compound & space group & method & result \\
\hline
hexagonal Bi2Ge2Te5 & P-3m1 & DFT-HSE06 & theoretical direct gap E$_g$^dir 1.09 eV; theoretical electronic band gap E$_g$ with SOC included 0.19 eV \\
tetragonal Hg$_3$CdSe$_4$ & No. 121 & DFT-HSE06 & theoretical direct gap E$_g$^dir 0.23 eV; theoretical electronic band gap E$_g$ with SOC included 0.11 eV \\
monoclinic Rb$_2$HgSnS$_4$ & No. 5 & DFT-HSE06 & theoretical direct gap E$_g$^dir 2.85 eV; theoretical electronic band gap E$_g$ with SOC included 2.85 eV; volumetric mass density 4.18 g/cm^3; formation energy with respect to competing phases 10 meV per atom \\
orthorhombic LiI·H$_2$O & No. 51 & DFT-HSE06 & theoretical direct gap E$_g$^dir 5.00 eV \\